We ran DFT (r2SCAN) on a H_i center in hexagonal Al1 Mg14 Sb1 in P-6m2 (remark: sensitive to the k-mesh) and found that its H–host binding energy for a single guest atom is -0.05 eV.
When the (0001) surface of Mg2Ni3Si in R-3m (slab: large) is calculated with RPBE, the RPBE adsorption energy of S is -2.13 eV.